Computed values

formula	case	functional	remark	energy barrier for the surface reaction from the adsorbed initial state [eV]
CH3CH(CH3)OH* → CH3CH(CH2)OH* + H* on Ru(0001) precovered with 1.3 cod nm⁻²	1.59 nm² cell, cod: 1,5-cyclooctadiene	RPBE//rev-vdW-DF2	the reactant is unbound in this method, so this means little	1.13